First-principles data

Calculations on Cl substituting for Cu at the Σ5 (210)[001] symmetric tilt grain boundary in fcc Cu (one Cl atom per 0.14 nm² of boundary, pulled along its normal at 0 K with the lateral lattice held, 30-site bicrystal 3.6 Å across at its narrowest with boundaries 12 Å apart) with r²SCAN (remark: not checked against measurements; a rearranged structure's, as it gave way in part first, so it may depend much on the loading steps; usually a few % past an instability) yield a peak normal stress σ_max in an ab initio tensile test of 9.9 GPa.